Simulation summary

WCl5 adsorbed on Mo(110), with half a layer of O in threefold hollows (2×1), coverage 0.89 per nm², intact by r2SCAN+rVV10 (remark: partly dissociated, with a bond stretched by over 18%; at best metastable, as a reacted form is lower in r2SCAN+rVV10) → length of the shortest adsorbate-to-surface Cl-Mo bond 2.51 angstrom, length of the shortest adsorbate-to-surface W-O bond 2.00 angstrom, maximum change in W–Cl bond length upon adsorption 0.416 angstrom